amorphous In-Zn oxide (In:Zn = 1:5), Zn atom (neighbours O at 1.94, 2.00 and 2.01 Å; H at 1.74 Å; nearest metal Zn at 2.74 Å; 1.74 Å from the defect) at an O vacancy holding one H (charge +1; as H on metal; the missing O was bonded to 2 In and 1 Zn; nearest metals Zn at 2.0 Å, In at 2.1 Å, In at 2.5 Å, Zn at 2.8 Å and Zn at 3.2 Å)
functional: r²SCAN
remark: such values missed their lab check; a learned potential made the glass
quadrupole coupling C_Q of ⁶⁷Zn: 11.6 MHz
field-gradient asymmetry η: 0.76